Computed values

o-HfO$_{2}$ (Pca2$_{1}$), Mg replacing Hf, in its lowest form at each charge; r2SCAN (remark: not checked against measurements); lowest principal value of the elastic dipole (positive if it expands the crystal) (charge -2, Fermi level at the valence band top) -0.5 eV; middle principal value of the elastic dipole (positive if it expands the crystal) (charge -2, Fermi level at the valence band top) 4.7 eV; highest principal value of the elastic dipole (positive if it expands the crystal) (charge -2, Fermi level at the valence band top) 6.4 eV
diamond cubic Si, Al substitutional adjacent to a Ga substitutional, in its lowest form at each charge; HSE06 (remark: the pair may not be bound); lowest principal value of the elastic dipole (positive if it expands the crystal) (charge -2, Fermi level at the valence band top) 5.0 eV; middle principal value of the elastic dipole (positive if it expands the crystal) (charge -2, Fermi level at the valence band top) 5.3 eV; highest principal value of the elastic dipole (positive if it expands the crystal) (charge -2, Fermi level at the valence band top) 5.3 eV
ordered Hf$_{0.5}$Zr$_{0.5}$O$_{2}$ (Pc), Mn replacing Hf, an ordered alloy, in its lowest form at each charge; HSE06 (remark: the supercell may bias an open shell's anisotropy; not checked against measurements); lowest principal value of the elastic dipole (positive if it expands the crystal) (charge -2, Fermi level at the valence band top) 1.8 eV; middle principal value of the elastic dipole (positive if it expands the crystal) (charge -2, Fermi level at the valence band top) 8.7 eV; highest principal value of the elastic dipole (positive if it expands the crystal) (charge -2, Fermi level at the valence band top) 9.4 eV
beta-Ga$_{2}$O$_{3}$ (C2/m), Fe replacing Ga, in its lowest form at each charge; DD-r2SCAN (remark: the supercell may bias an open shell's anisotropy; not checked against measurements); lowest principal value of the elastic dipole (positive if it expands the crystal) (charge 0) 2.1 eV; middle principal value of the elastic dipole (positive if it expands the crystal) (charge 0) 2.5 eV; highest principal value of the elastic dipole (positive if it expands the crystal) (charge 0) 2.5 eV
α-quartz SiO$_{2}$, Au in an interstitial position, in the lowest form on its migration path; HSE06 (remark: a rival form or path lies close; not checked against measurements); lowest principal value of the elastic dipole (positive if it expands the crystal) (charge -1, Fermi level at the valence band top) 7.2 eV; middle principal value of the elastic dipole (positive if it expands the crystal) (charge -1, Fermi level at the valence band top) 9.0 eV; highest principal value of the elastic dipole (positive if it expands the crystal) (charge -1, Fermi level at the valence band top) 11.1 eV
monoclinic ZrO$_{2}$, Al replacing Zr adjacent to H in an interstitial position, in its lowest form at each charge; HSE06 (remark: not checked against measurements); lowest principal value of the elastic dipole (positive if it expands the crystal) (charge 0) -11.3 eV; middle principal value of the elastic dipole (positive if it expands the crystal) (charge 0) -4.1 eV; highest principal value of the elastic dipole (positive if it expands the crystal) (charge 0) 1.7 eV
c-BN, Cu in an interstitial position, in the lowest form on its migration path; r2SCAN (remark: not checked against measurements); lowest principal value of the elastic dipole (positive if it expands the crystal) (charge +1, Fermi level at the valence band top) 21.3 eV; middle principal value of the elastic dipole (positive if it expands the crystal) (charge +1, Fermi level at the valence band top) 50.4 eV; highest principal value of the elastic dipole (positive if it expands the crystal) (charge +1, Fermi level at the valence band top) 50.4 eV
beta-Si$_{3}$N$_{4}$, H in an interstitial position, in its lowest form at each charge; r2SCAN (remark: not checked against measurements); lowest principal value of the elastic dipole (positive if it expands the crystal) (charge -1, Fermi level at the valence band top) 2.9 eV; middle principal value of the elastic dipole (positive if it expands the crystal) (charge -1, Fermi level at the valence band top) 5.0 eV; highest principal value of the elastic dipole (positive if it expands the crystal) (charge -1, Fermi level at the valence band top) 12.5 eV
hexagonal La2O3 (P-3m1), interstitial H, in the lowest form on its migration path; PBEsol (remark: not checked against measurements); lowest principal value of the elastic dipole (positive if it expands the crystal) (charge -1, Fermi level at the valence band top) 0.8 eV; middle principal value of the elastic dipole (positive if it expands the crystal) (charge -1, Fermi level at the valence band top) 4.1 eV; highest principal value of the elastic dipole (positive if it expands the crystal) (charge -1, Fermi level at the valence band top) 4.1 eV
wurtzite GaN, Na replacing Ga, in its lowest form at each charge; HSE06 (remark: not checked against measurements); lowest principal value of the elastic dipole (positive if it expands the crystal) (charge -1, Fermi level at the valence band top) 8.7 eV; middle principal value of the elastic dipole (positive if it expands the crystal) (charge -1, Fermi level at the valence band top) 11.1 eV; highest principal value of the elastic dipole (positive if it expands the crystal) (charge -1, Fermi level at the valence band top) 11.7 eV
sapphire (Al$_{2}$O$_{3}$), Zr replacing Al, in its lowest form at each charge; r2SCAN (remark: not checked against measurements); lowest principal value of the elastic dipole (positive if it expands the crystal) (charge +1, Fermi level at the valence band top) 15.9 eV; middle principal value of the elastic dipole (positive if it expands the crystal) (charge +1, Fermi level at the valence band top) 15.9 eV; highest principal value of the elastic dipole (positive if it expands the crystal) (charge +1, Fermi level at the valence band top) 18.6 eV
face-centered cubic Rh, Cr-vacancy complex, in the lowest form on its migration path; PBEsol (remark: this method missed its lab check); lowest principal value of the elastic dipole (positive if it expands the crystal) -13.0 eV; middle principal value of the elastic dipole (positive if it expands the crystal) -12.0 eV; highest principal value of the elastic dipole (positive if it expands the crystal) -11.8 eV
face-centered cubic Ir, Re-vacancy complex, in the lowest form on its migration path; PBEsol (remark: a rival form or path lies close; this method missed its lab check); lowest principal value of the elastic dipole (positive if it expands the crystal) -12.1 eV; middle principal value of the elastic dipole (positive if it expands the crystal) -12.1 eV; highest principal value of the elastic dipole (positive if it expands the crystal) -12.0 eV
C54-TiSi$_{2}$, Sb replacing Ti; r2SCAN (remark: not checked against measurements); lowest principal value of the elastic dipole (positive if it expands the crystal) 6.0 eV; middle principal value of the elastic dipole (positive if it expands the crystal) 10.9 eV; highest principal value of the elastic dipole (positive if it expands the crystal) 20.7 eV
MnP-type NiSi, P replacing Si adjacent to a missing Si atom, in the lowest form on its migration path; RPBE (remark: a rival form or path lies close; not checked against measurements); lowest principal value of the elastic dipole (positive if it expands the crystal) -8.4 eV; middle principal value of the elastic dipole (positive if it expands the crystal) -5.6 eV; highest principal value of the elastic dipole (positive if it expands the crystal) -1.9 eV
InGaZnO4 (P2/m), vanadium (V, which isn't a vacancy) on Ga's site, with its cations ordered, in its lowest form at each charge; DD-r2SCAN (remark: the supercell may bias an open shell's anisotropy; not checked against measurements); lowest principal value of the elastic dipole (positive if it expands the crystal) (charge 0) 1.8 eV; middle principal value of the elastic dipole (positive if it expands the crystal) (charge 0) 2.5 eV; highest principal value of the elastic dipole (positive if it expands the crystal) (charge 0) 3.0 eV